Crystal; System; Functional; Remark; kB T² d ln k_des/dT for the gaseous product at 250 °C [eV]; log10 of the desorption rate constant of the gaseous product in s⁻¹ at 250 °C
hydroxylated monoclinic HfO2(-111) slab with a terminal OH density of 2.3 nm⁻² and a bridging OH density of 2.3 nm⁻²; "reaction C4H9S* + H* → BuSH at a full inhibitor layer of butanethiol (bound by BuSH + OH* → C4H9S* + H2O; 3.8 per nm²), simulation cell cross-section 1.31 nm²"; transition-state theory on optB88-vdW//r2SCAN+rVV10; r2SCAN+rVV10 missed its lab check on layers' densities and losses; 1.30; 5.4